When Ag$_2$SnSb$_2$ [#166] (constrained to the Au$_2$SnSb$_2$ lattice) is calculated with r2SCAN meta-GGA, the average nearest-neighbor distance is 2.853 Å and the average of the 6 shortest interatomic distances from the Ag site is 2.856 Å. When Mn$_2$Ge [#194] (+1% biaxial strain parallel to (0001), zero out-of-plane strain) is calculated with r2SCAN meta-GGA, the average nearest-neighbor distance is 2.531 Å, the minimum first-shell coordination distance d$_{min}$ of Ge is 2.476 Å and the longest Ge bond length in the first coordination shell is 2.806 Å. When V$_9$Ti$_2$Re [#65] (+3% biaxial strain parallel to (010), zero out-of-plane strain) is calculated with r2SCAN meta-GGA, the average nearest-neighbor distance is 2.597 Å, the minimum first-shell coordination distance d$_{min}$ of V is 2.508 Å and the longest V bond length in the first coordination shell is 3.293 Å. We ran r2SCAN meta-GGA on Ag2HfZn3 [P4/mmm] (on the lattice of Mg2HfZn3) and found that its average nearest-neighbor distance is 2.801 Å and its average of the 14 shortest interatomic distances from the Ag site is 2.981 Å. We ran HSE06 hybrid DFT on K$_2$V$_2$Br$_5$Cl [#38] (constrained to the Rb$_2$V$_2$Br$_5$Cl lattice) and found that its average nearest-neighbor distance is 2.814 Å and its average of the 12 shortest interatomic distances from the K site is 3.843 Å. We ran HSE06 hybrid DFT on Ga$_2$Ge$_2$O$_7$ [#12] (constrained to the Sc$_2$Ge$_2$O$_7$ lattice) and found that its average nearest-neighbor distance is 1.818 Å and its average of the 6 shortest interatomic distances from the Ga site is 2.101 Å. We ran r2SCAN meta-GGA on NbCo$_4$Al [#216] (+1.5% axial strain along [001] at fixed cross-section) and found that its average nearest-neighbor distance is 2.443 Å, its minimum first-shell coordination distance d$_{min}$ of Co is 2.299 Å and its longest Co bond length in the first coordination shell is 2.366 Å. When chalcopyrite ZnSnP2 [I-42d] (+2% biaxial strain in the (001) plane, other dimensions held) is calculated with GGA-PBEsol, the average nearest-neighbor distance is 2.436 Å, the minimum first-shell coordination distance d$_{min}$ of Sn is 2.545 Å and the longest Sn bond length in the first coordination shell is 2.545 Å. We ran r2SCAN meta-GGA on MgGeP$_2$ [#115] (-1.5% axial strain along [100] at fixed cross-section) and found that its average nearest-neighbor distance is 2.380 Å, its minimum first-shell coordination distance d$_{min}$ of Mg is 2.484 Å and its longest Mg bond length in the first coordination shell is 2.489 Å. When Pb$_2$SrS$_3$ [#164] (constrained to the Ba$_2$SrS$_3$ lattice) is calculated with r2SCAN meta-GGA, the average nearest-neighbor distance is 3.143 Å and the average of the 6 shortest interatomic distances from the Pb site is 3.150 Å. We ran r2SCAN meta-GGA on ZrIr$_2$Pd [#123] (constrained to the ZrIr$_2$Ni lattice) and found that its average nearest-neighbor distance is 2.736 Å and its average of the 12 shortest interatomic distances from the Pd site is 2.751 Å. When MoBr$_3$ [#12] (constrained to the MoCl$_3$ lattice) is calculated with r2SCAN+rVV10, the average nearest-neighbor distance is 2.513 Å and the average of the 2 shortest interatomic distances from the Br site is 2.542 Å.